r2SCAN+rVV10 gives RbTlAg2I6 (P1) a volume of 40 Å³ per atom.